Computed values

With optB88-vdW on rev-vdW-DF2 geometries, we obtain for an ordered monolayer of the phosphonic acid C11H26NO3P (R-PO(OH)2 → RPO3H* + ½ H2, R = 11-aminoundecyl) on bare Ni(111) (4.81 molecules per nm², 1 per cell) (remark: not checked against measurements; uncertain by about 0.2 μB) a change in the ferromagnetic slab's spin magnetic moment on monolayer formation of 0.2 μB per molecule.

Calculations on an ordered monolayer of the phosphonic acid C18H39O3P (R-PO(OH)2 → RPO3* + H2, R = octadecyl) on clean cobalt (0001) surface (areal density 3.81 nm⁻², 1-molecule supercell) with r2SCAN+rVV10 on rev-vdW-DF2 geometries (remark: not checked against measurements; uncertain by about 0.2 μB) yield a change in the ferromagnetic slab's spin magnetic moment on monolayer formation of 0.7 μB per molecule.